Calculated properties

Q: What does rev-vdW-DF2 with HSE06 band edges give for the Ni_La defect in hexagonal La2O3 (chemical potentials referenced to the elemental phases) (remark: not checked against measurements)?
A: The formation energy with the Fermi level at midgap is 7.73 eV and the equilibrium charge state for a mid-gap Fermi level is -1 e.

Task: estimate the r2SCAN with HSE06 band edges result for the F_C defect in 4H-SiC (substitution at the 2b Wyckoff site, 4-fold coordinated by silicon, mean distance 1.88 Å, chemical potentials set to those of the pure elements) (remark: not checked against measurements).
Answer: formation energy with the Fermi level at midgap 1.16 eV and equilibrium charge state for a mid-gap Fermi level 1 e